| compound | symmetry | case | expt. | theory | remark | result |
|---|---|---|---|---|---|---|
| hafnium platinum sulfide HfPtS₄ | P3̄m1 | +2% biaxial strain in the (0001) plane | - | SevenNet-0+D3(BJ) (machine-learned potential) | - | lowest Γ-point phonon frequency excluding acoustic modes (imaginary reported as negative) 32.33 cm^-1 |
| Br1 Te1 Y1 | Pmmn | - | - | r²SCAN+D3(BJ) | - | lowest Γ-point phonon frequency excluding acoustic modes (imaginary reported as negative) 49.94 cm^-1 |
| beta-gallium sesquioxide | - | - | static permittivity = 10 (approximate) | DFT-PBEsol | - | static dielectric constant ε0 11.9 |
| Ba4 Cl3 I2 Sb1 | Cm | - | - | PET-OMat-S (machine-learned potential) | - | average volume per atom 45.7 Å^3/atom |
| intermetallic Pt₂Pd₂Zn | Immm | - | - | DFT-PBEsol | - | θD from the mean sound velocity 276.8 K |
| lanthanum scandium oxide (LaScO₃) | P6̄m2 | - | - | PET-MAD-S 1.6 (machine-learned potential) | - | lowest Γ-point phonon frequency excluding acoustic modes (imaginary reported as negative) 114.5 cm^-1; average lattice thermal conductivity at 300 K 11.33 W/(m·K); in-plane (⊥ c) lattice thermal conductivity at 300 K 9.638 W/(m·K); c-axis lattice thermal conductivity at 300 K 14.70 W/(m·K); lattice thermal conductivity (κxx + κyy + κzz)/3 at 300 K with one isotope per element 11.33 W/(m·K) |
| LaYInGe | Amm2 | - | - | r²SCAN+SOC | - | average volume per atom 27.8 Å^3/atom |
| Ca2PdSe | R-3m | - | - | mTASK | doubtful | mh* (harmonic average over directions) 0.239 mₑ |
| zinc gallium aluminum oxide Zn₂Ga₃AlO₈ | R3̄m | - | - | SevenNet-0 (machine-learned potential) | - | average volume per atom 10.5 Å^3/atom |
| aluminum tungsten oxide Al₆WO₁₂ | R3̄ | - | - | MACE-MPA-0 (machine-learned potential) | without LO-TO splitting | highest optical phonon frequency at Γ 844 cm^-1 |
| ScCd2 | P6/mmm | - | - | DFT-r2SCAN | - | B0 70 GPa |
| Be1 Cu2 S3 Se1 Sn1 | P1 | at 10 GPa | - | DFT-PBEsol | - | calculated Eg^dir 0.679 eV |
| barium strontium tin germanide BaSr₃SnGe₃ | Pmm2 | - | - | DFT-r2SCAN | - | density of states N(E) averaged over approximately EF ± 0.2 eV 0.300 states/eV per atom |
| hafnium zirconium tin sulfide Hf₂ZrSnS₈ | C2/m | - | - | DFT-r2SCAN | doubtful: the gap is so narrow that the bands may be inverted | mh* (harmonic average over directions) 0.819 mₑ |
| BaSrTe2 | R-3m | - | - | DFT-PBEsol | - | average volume per atom 38.9 Å^3/atom |
| intermetallic SrPd₂In | P6₃/mmc | +1% uniaxial strain along [11-20] | - | r²SCAN-L | - | calculated band gap 0.00 eV |